Computed values

K3AgO2 [Ibam] was studied in optB88-vdW (remark: doubtful: it includes the strain energy of another functional's geometry), where its formation enthalpy equals -1.18 eV per atom.
Within AM05, Zr2YMgC [P4/mmm] is found to have an electronic density of states near the Fermi level (within about 0.2 eV) of 0.737 states/eV per atom.
Within hybrid DFT (HSE06), Zn2GeTe4 [I-42m] (+1.5% uniaxial strain along [100]) (remark: without LO-TO splitting) is found to have an ω_max(Γ) of 234 cm^-1.
AlZnBO4 [I-4] ((001)-plane biaxial strain: +1.6%) was studied in vdW-DF-cx, where its elastic strain energy equals 2.732 meV/atom and its mean in-plane stress σ∥ (positive = tensile) equals 2.863 GPa.